DFT results

TaMoSe4, Nb substituting for Ta in a sheet, 25% Nb | r2SCAN | workfunction: 5.6 eV
NiPdSi2(100) in Pmn21, 3.4 Å slab | PBE | workfunction: 4.7 eV
SnAuLu, (110)-oriented film, thickness ~7 Å, Hg replacing the outermost Au atoms | PBE | workfunction: 4.2 eV
FeLiN(11-20) in P63mc, 7.3 Å slab | BLYP (remark: doubtful) | workfunction: 3.0 eV
Li, (0001)-oriented film, thickness ~10 Å, Sc replacing the outermost Li atoms | PBEsol | workfunction: 3.8 eV
YAl2N3 in P21/m, (100) surface, 5.6 Å film | AM05 | workfunction: 2.4 eV
Ga2AsBi(11-20) in R3m, 6.4 Å slab | vdW-DF-cx | workfunction: 4.4 eV
WNb3Te6S2, freestanding sheet | r2SCAN | workfunction: 5.2 eV